First-principles data

We ran r2SCAN on a Ga atom (bonded to 4 O; 3.82 Å from the defect) at interstitial H (charge +1; as a hydroxyl; nearest metals Ga at 2.4 Å, In at 2.6 Å, Zn at 3.2 Å, Zn at 3.4 Å and Ga at 3.8 Å) in low-density a-InGaZnO4 (ρ = 5.24 g/cm³) (remark: such values missed their lab check; a learned potential made the glass; the structure isn't a minimum in HSE06) and found that its quadrupole coupling C_Q of ⁷¹Ga is 14.0 MHz and its field-gradient asymmetry η is 0.60. We ran r2SCAN on a Ga atom (with a share of the trapped electrons; neighbours O at 1.88, 1.91 and 1.95 Å; nearest metal Ga at 2.51 Å; 3.58 Å from the defect) at interstitial H (charge -1; as a hydroxyl; nearest metals Ga at 2.4 Å, Ga at 2.6 Å, Ga at 2.7 Å, Ga at 2.8 Å and Ga at 2.9 Å) in amorphous Ga2O3 (remark: such values missed their lab check; a learned potential made the glass; metals trap two of the electrons, and in HSE06 such forms are almost never as stable as charge +1; includes a lasting rearrangement of the glass; the sign means little, as η is near 1) and found that its quadrupole coupling C_Q of ⁷¹Ga is 25.2 MHz and its field-gradient asymmetry η is 0.96.